## rhombohedral In₂O₃, +0.75% biaxial strain in the (11-20) plane
r²SCAN results
perpendicular strain ε_⊥ along the (112̄0) normal: -0.698 %

## AlInLi₂S₂Se₂ (P1, no. 1)
PBEsol results
remark: without LO-TO splitting
highest optical phonon frequency at Γ: 421 cm-1

## NbInTlCsTe₄ (I222, no. 23)
LAK results
remark: doubtful: it includes the strain energy of another functional's geometry
enthalpy of formation: -0.61 eV per atom

## AlTiSc₂N (P4/mmm, no. 123)
r²SCAN results
enthalpy of formation: -1.13 eV per atom

## W2Si3C5 (R3m)
HSE12 results
theoretical band-gap energy: 0.00 eV

## InV₂ (I4/mmm, no. 139)
PBEsol results
B_0: 147 GPa

## Cu₂ZrHf (P4mm, no. 99)
HSE06 results
Debye characteristic temperature from elastic data: 314.9 K

## SnHg (Pm3̄m, no. 221)
PBEsol results
theoretical band-gap energy: 0.00 eV
measured: SnHg (phase not stated): band gap 0 eV (a metal, no gap)

## RuCrTa₂ (Fm3̄m, no. 225)
PBEsol results
remark: without LO-TO splitting
highest optical phonon frequency at Γ: 272 cm-1

## LaLiNBr (R3m, no. 160)
PBEsol results
elastic modulus C13: 26.00 GPa
elastic modulus C33: 68.40 GPa
elastic modulus C44: 8.14 GPa
ν_VRH: 0.360
polycrystalline longitudinal sound velocity: 3.753 km/s
polycrystalline shear wave velocity: 1.755 km/s

## Al₂AsSb (P3m1, no. 156), -1.2% biaxial strain in the (10-10) plane
PBEsol results
mean atomic volume: 25.6 Å3/atom

## L12 Ni₃Mn (Pm3̄m, no. 221), +1% uniaxial strain along [001]
MEAM (force field) results
E(ε) − E(0): 0.460 meV per atom
longitudinal stress in uniaxial tension (+) or compression (−): 1.317 GPa

## Fe4AlGe3 (Im-3m)
HSE06 results
enthalpy of formation: 0.43 eV per atom

## InAgTe₂ (I4̄2m, no. 121), -0.5% biaxial strain in the (110) plane
r²SCAN results
static k value: 11.5
measured: unstrained InAgTe2 (I-42d): static permittivity 8.1 (300 K, E perpendicular to [111])

## VNb2CN2 (Amm2), on the lattice of TaNb2CN2
HSE06 results
mean density of states in a window of roughly ±0.2 eV centred on E_F: 0.408 states/eV per atom

## AuNa₃O (Pm3̄m, no. 221)
r²SCAN results
mean atomic volume: 18.6 Å3/atom